Simulation summary

Task: estimate the r2SCAN meta-GGA result for Li_Ti at the unstable stacking fault along the 1/3[-12-10] slip path on (10-10) in titanium (Ti) (space group P63/mmc, hexagonal) (remark: this method probably overstates the magnetism).
Answer: m_Li at the fault-plane nearest site 0.01 μB and local magnetic moment on Li in the bulk-like region away from the fault 0.00 μB

Q: What does r2SCAN meta-GGA give for V_O near the a-La2O3/a-SiO2 interface (a-SiO2 side, 0.1 Å from interface 2, local coordination 2 La + 1 Si) (remark: one site in one model; a metastable level in HSE06; a nearby site is lower; a lower state of another sort isn't counted; includes a wider rearrangement of the stack; not converged with the cell's size; the same calculation in HSE06 missed its lab check)?
A: The E_t − E_v (+2/+1), a-La2O3 is 2.85 eV.

Q: What does DFT (PBEsol) give for the band of the Ir-F stretch of F bonded to Ir (one mode per cell) at the reacting site before the step F* + H* → HF (earlier: HF dissociates at a bond to H) on adsorbate-free Ir(111) (supercell cross-section 1.0 nm²) (remark: not checked against measurements)?
A: The I_IR per cell (E ⊥ surface) is 18 km/mol.

Task: estimate the r2SCAN on HSE06 geometries result for a S_O-Zr_Si pair in alpha-quartz silica (space group P3221, trigonal) (charge +1, spin 1/2, about C1 symmetry, nucleus: Si with 3 O at 1.60 Å and 1 S at 2.13 Å, 2.13 Å from the atom with the most spin) (remark: the isotropic part lacks core polarization).
Answer: isotropic HFCC of ²⁹Si 28.5 MHz and anisotropic ²⁹Si hyperfine constant b (A∥ = a + 2b) 0.66 MHz

Task: estimate the LAK on r2SCAN geometries result for 4H-SiC (P63mc) with Be on 6.25% of the C sites (3.0×10²¹ cm⁻³) (periodic array of neutral dopants, site beside 4 Si (quasi-cubic), at the undoped r2SCAN lattice, site symmetry 3m, no spin-orbit coupling) (remark: not checked against measurements; another form is close in energy, and other methods may prefer it).
Answer: magnetic moment per impurity atom 0.27 μB, μ(Be) 0.07 μB and magnetic moment on the nearest neighbors of Be 0.06 μB

Q: What does PBE0-D3(BJ)/SMD//B3LYP-D4 give for the aqueous oxidation of the Si-Sb bond of SiH2(OH)-SbH2 (a cluster model of antimony-doped silicon) by peracetic acid with HF (3 further explicit waters, etchant at 1 mol/L, its parts already together, one-step oxidation) (remark: this method missed its lab check; the change with temperature is unreliable)?
A: The lg(k/s⁻¹) per bond from Eyring theory at 80 °C and c(preassociated etchant) = 1 mol/L is 1.2.

Q: What does r2SCAN+rVV10 give for the etch step (*N)(*O)2Si(NH2) + H2O(g) → (*O)2Si(NH2)(OH) + *NH (H2O breaking the Si-N back bond) on non-crystalline Si2N2O with functional groups at areal densities of 1.7 nm⁻² (NH2), 3.4 nm⁻² (OH) and 3.4 nm⁻² (NH) (at the silicon atom that originally has 1.63 and 1.64 Å Si-O bonds and 1.71 and 1.72 Å Si-N bonds, losing the 1.72 Å bond, 1.18 nm² per cell) (remark: its edge-sharing tetrahedra may be unusually reactive; one patch of a glass that a learned potential made; one site of one small amorphous model; the surface is metastable, as it has a lower form)?
A: The ΔZPE_rxn (separated reactants → product) is 0.14 eV.

Task: estimate the r2SCAN on HSE06 geometries result for an In_Hf-Si_Hf pair in monoclinic hafnia (charge 0, spin 1/2, about C1 symmetry, nucleus: Hf with 7 O at 2.03 to 2.25 Å, 2.22 Å from the atom with the most spin) (remark: a lower, rearranged state exists).
Answer: spin density integrated over the atom's Voronoi cell -0.013 electrons

Task: estimate the binary-encounter-Bethe (BEB) theory on G0W0 levels//ωB97X-D3(BJ) result for gaseous Mo(iPrCp) (name: (isopropylcyclopentadienyl)molybdenum) (remark: not checked against measurements).
Answer: 50 eV total electron ionisation (EI) cross-section 28.2 Å², 70 eV total electron ionisation (EI) cross-section 29.0 Å², 100 eV total electron ionisation (EI) cross-section 27.7 Å², 200 eV total electron ionisation (EI) cross-section 21.5 Å², 500 eV total electron ionisation (EI) cross-section 12.4 Å² and 1000 eV total electron ionisation (EI) cross-section 7.50 Å²

Task: estimate the ωB97X-D3(BJ) result for gaseous Y(iPr)Cl2⁺ (doublet, cation of: dichloro(isopropyl)yttrium).
Answer: Hirshfeld atomic charge of Y 0.91 e, iPr group charge (Hirshfeld) 0.52 e, partial charge per Cl atom (Hirshfeld) -0.21 e, integrated spin density on the Y atom (Hirshfeld partitioning) 0.12, Hirshfeld-partitioned spin on the 2-propyl ligand 0.86 and Hirshfeld spin population on each Cl atom 0.01

Task: estimate the PBEsol + harmonic transition-state theory on rescaled r2SCAN geometries and vibrations result for He_i migration in tantalum nitride (TaN) (space group P-62m, hexagonal) (maximum over directions, along [001], 1 bar of helium, treated as a dilute solid solution with no compound phases) (remark: not checked against measurements).
Answer: log₁₀ of the permeability Φ (atoms m⁻¹ s⁻¹) at 100 °C -51.5, log₁₀ of the permeability Φ (atoms m⁻¹ s⁻¹) at 400 °C -21.5 and log₁₀ of the permeability Φ (atoms m⁻¹ s⁻¹) at 800 °C -7.6

Task: estimate the r2SCAN meta-GGA result for a B_Ga-In_Ga pair in wurtzite gallium nitride (charge 0, C1 symmetry, local vibrational mode: the 7th highest of 7 found about its light atoms, in a phonon gap) (remark: its lab check passed, but had no case like this; the defect has a further local mode, which wasn't calculated).
Answer: ω_harm 455 1/cm and harmonic LVM frequency for ¹⁰B instead of ¹¹B at the defect B site 459 1/cm

Task: estimate the optB88-vdW//rev-vdW-DF2 result for SiBrN(CH3)2 adsorbed on Si-terminated HfSi(210) (axes b < c < a) (remark: the same calculation in rev-vdW-DF2 missed its lab check).
Answer: ΔE_f (references: CH4(g), NH3(g), SiH4(g), HBr(g), H2(g)) -1.02 eV

Task: estimate the rev-vdW-DF2//r2SCAN+rVV10 result for the reaction Ga(C2H5)3(g) → Ga(C2H5)2* + C2H5* (dissociative adsorption) at two atoms of one trimer (bare As and bare As) on clean GaAs(111)B-(2×2) surface (periodic surface cell, 1.66 nm²) (remark: not checked against measurements; other bonds change too).
Answer: reaction energy ΔE, separated reactants → product -0.18 eV

Q: What does r2SCAN molecular dynamics give for the recoil ejection of AlBr from the surface of initially bare Al(111), then modified (added Br: 1.2 per nm²) (kick along the outward normal to the group AlBr as a whole, which has 6 Al-Al bonds to the surface and whose Al lies 2.37 Å below the highest atom, 0.83 nm² cell at 0 K, one trajectory after a recoil of 2.963 eV)?
A: The AlBr height at 23.37 fs relative to its initial position is 0.54 Å, the AlBr height at 46.72 fs relative to its initial position is 1.05 Å, the AlBr height at 70.09 fs relative to its initial position is 1.51 Å, the AlBr height at 101.26 fs relative to its initial position is 2.01 Å, the AlBr height at 144.11 fs relative to its initial position is 2.52 Å and the AlBr height at 202.55 fs relative to its initial position is 3.01 Å.

Task: estimate the HISS + one-dimensional multiphonon theory with HSE06 coupling result for an O_N-V_N pair in beta-silicon nitride (3-fold Si-coordinated N site (mean distance 1.73 Å) and 3-fold Si-coordinated N site (mean distance 1.74 Å), total magnetic moment 0 μB for q = 0 and 1 μB for q = -1, metastable configuration for q = -1) (remark: from an extrapolated curve; such values missed their lab check badly, and real capture can be far faster).
Answer: σ_n (direct multiphonon, 300 K, q = 0) 6.6e-17 cm²

Task: estimate the HSE06 on r2SCAN geometries result for an O atom (bonded to 4 In; 2.85 Å from the defect) at an O vacancy with one H 3.4 Å away (charge -1; as H on metal; the missing O was bonded to 3 In and 1 Zn; the metals nearest to the vacant site are In at 1.7 Å, In at 2.0 Å, In at 2.4 Å, In at 2.5 Å and Zn at 3.7 Å) in amorphous In-Zn oxide (In:Zn = 5:1) (remark: such values missed their lab check; a learned potential made the glass; the structure isn't a minimum in HSE06; it may ionize in a larger cell; metals trap two of the electrons, and in HSE06 such forms are almost never as stable as charge +1).
Answer: oxygen-17 quadrupolar coupling C_Q -4.34 MHz

Task: estimate the PW6B95-D3(BJ)//ωB97X-D3(BJ) result for the product complex of the gas-phase ligand exchange Ta(CH3)3I2 + Al(CH3)3 → Ta(CH3)4I + Al(CH3)2I (singlet) (remark: not checked against measurements).
Answer: H(298 K) − ΣH(free reactants, 298 K) -68.4 kJ/mol

Q: What does r2SCAN+rVV10//rev-vdW-DF2 give for the reaction Hf(cyclo[CCHCHCHCH])(NH)* → Hf(cyclo[CCHCHCHCH])* + NH* on Hf/N-terminated HfN(100) (remark: this method puts whole depositions too far uphill)?
A: The reaction energy at infinite separation of the adsorbed species is 1.96 eV.

Q: What does HSE06 hybrid DFT give for a F_O-Ga_Zr pair in monoclinic zirconium dioxide (space group P21/c, monoclinic) (most stable configuration of each charge state) (remark: not checked against measurements)?
A: The charge-state -2 relaxation volume, Fermi level pinned to the valence band edge is 12.4 Å³, the relaxation volume at charge -2, Fermi level at the bottom of the conduction band is 13.5 Å³, the gradient of formation energy against tensile biaxial strain, (001) plane, charge -2, p-type limit (E_F at VBM) is -228 meV/% and the rate of change of formation energy with axial tensile strain, stress applied along [100] only, charge -2, electron chemical potential at the valence band maximum is -146 meV/%.

Task: estimate the optB88-vdW//rev-vdW-DF2 result for the reaction CuI(g) → Cu(s) + 1/2 I2(g) (remark: this method missed its lab check, putting depositions too far uphill).
Answer: ΔE_el for the reaction -1.61 eV, thermodynamic driving force as ΔG of reaction at 200 °C, each gas at 1 bar -1.14 eV, thermodynamic driving force as ΔG of reaction at 300 °C, each gas at 1 bar -1.04 eV and thermodynamic driving force as ΔG of reaction at 400 °C, each gas at 1 bar -0.95 eV

Task: estimate the DD-RSH-CAM result for vanadium at the Ti position in rhombohedral BTO.
Answer: shortest V–O separation, defect charge -3 2.13 Å and distance of the V atom from the lattice site, charge -3 0.15 Å

Task: estimate the RPBE//rev-vdW-DF2 result for adsorbed F atom on the Si-terminated (10-12) surface of TaSi2 carrying 15.7 preadsorbed Si per nm² (cell cross-section 1.53 nm^2) (remark: the same calculation in rev-vdW-DF2 missed its lab check on clean surfaces; the layer has a lower arrangement that the search missed; the layer is metastable).
Answer: adsorption energy, with more negative values meaning stronger binding -5.10 eV

Q: What does r2SCAN meta-GGA give for a Ga atom (bonded to 4 O; 3.56 Å from the defect) at an O vacancy holding one H (charge -1; as H on metal; the missing O was bonded to 3 Ga and 1 Zn; nearest metals Ga at 1.5 Å, Ga at 1.8 Å, Zn at 2.2 Å, Ga at 2.4 Å and Zn at 3.4 Å) in amorphous In-Ga-Zn oxide (In:Ga:Zn = 1:4:1) (remark: not checked against measurements; a learned potential made the glass; it may ionize in a larger cell; metals trap two of the electrons, and in HSE06 such forms are almost never as stable as charge +1; without the cell's charged background, about 0.2 eV higher per unit of positive charge; with the core hole its sign may differ)?
A: The initial-state contribution to the Ga 1s binding energy shift from the average over Ga atoms in the defect-free film is -0.55 eV and the initial-state ΔBE(Ga 1s) vs. the same atom without the defect is -0.04 eV.

Task: estimate the rev-vdW-DF2 result for the reaction Al(CH3)2(Cp)* → Al(CH3)(Cp)* + CH3* on Al-terminated Ni2Al3(10-11).
Answer: Al-C bond length in the transition state (breaking bond) 2.73 Å, imaginary frequency of the transition state (magnitude, rigid slab) 58 1/cm, net atomic Bader charges summed over the adsorbate in the transition state -1.27 e and ZPE(TS) − ZPE(reactant state) 0.05 eV

Task: estimate the DD-PBE0 on HSE06 geometries result for B on C's site next to Mg on Si's site in 4H-SiC (space group P63mc) (4H polytype, charge 0, spin 1/2, on the hexagonal site of Si and the quasi-cubic site of C, about C1 symmetry, nucleus: Si with 4 C at 1.86 to 1.89 Å, 1.86 Å from the atom with the most spin, the lower in isotropic coupling's size of 2 such) (remark: this charge is never the stable one; the isotropic part lacks core polarization).
Answer: isotropic HFCC of ²⁹Si 21.7 MHz and anisotropic ²⁹Si hyperfine constant b (A∥ = a + 2b) 0.38 MHz

Task: estimate the LAK on r2SCAN geometries result for 4H-SiC:Pb (P63mc, [Pb] = 3.0×10²¹ cm⁻³, 6.25% of Si sites) (neutral dopant in a periodic supercell, hexagonal site with 4 C neighbors, undoped r2SCAN lattice parameters, 3m site symmetry, without SOC) (remark: not checked against measurements; another form is close in energy, and other methods may prefer it).
Answer: conduction-band shift ΔE_c relative to the undoped crystal, aligned at the host cores 0.164 eV, remaining spectral weight at the bottom of the conduction band 92 % and fraction of the conduction band edge state on lead 4.6 %

Q: What does DD-r2SCAN give for the point defect Mn_Al in alpha-aluminum oxide (total magnetic moment 3 μB for q = +1 and 4 μB for q = 0) (remark: such values missed their lab check)?
A: The lattice relaxation energy in charge state +1, starting from the relaxed structure of charge state 0 is 1.45 eV, the S_HR in charge state +1, from the geometry of charge state 0 is 19, the ħΩ (charge +1, +1/0 configuration coordinate) is 69 meV, the lattice relaxation energy in charge state 0, starting from the relaxed structure of charge state +1 is 1.63 eV, the S_HR in charge state 0, from the geometry of charge state +1 is 22 and the ħΩ (charge 0, +1/0 configuration coordinate) is 68 meV.

Task: estimate the HSE06 on r2SCAN geometries result for an O atom (bonded to 3 Ga; 2.82 Å from the defect) at an O vacancy holding one H (charge +1; as H on metal; the missing O was bonded to 3 Ga; nearest metals Ga at 1.9 Å, Ga at 2.2 Å, Ga at 2.2 Å, Ga at 3.2 Å and Ga at 3.4 Å) in Ga2O3 in the amorphous phase (remark: such values missed their lab check; a learned potential made the glass).
Answer: oxygen-17 quadrupolar coupling C_Q 5.82 MHz

Task: estimate the r2SCAN on HSE06 geometries result for a Se_Si-Zn_Si pair in diamond cubic silicon (space group Fd-3m, cubic) (charge +1, spin 1/2, about Cs symmetry, nucleus: Si with 4 Si at 2.36 to 2.37 Å, 3.82 Å from the atom with the most spin, mean of 2 alike) (remark: probably depends on the cell's size).
Answer: spin density integrated over the atom's Voronoi cell 0.026 electrons

Task: estimate the binary-encounter-Bethe (BEB) theory on G0W0 levels//ωB97X-D3(BJ) result for gaseous GaMe2(GeH3) (name: (germyl)dimethylgallium) (remark: not checked against measurements).
Answer: electron energy at the ionization cross section maximum 66 eV

Task: estimate the r2SCAN meta-GGA result for the Zn_Si substitutional defect near the amorphous SiO2–amorphous InGaZnO4 interface, model 2 (5.7 Å into the amorphous SiO2 from interface 2, at a site bonded to 4 O, Fermi level at the VBM of amorphous InGaZnO4, against hcp Zn and Si) (remark: one site in one model; not converged with the cell's size; not checked against measurements).
Answer: formation energy (q = 0) 8.67 eV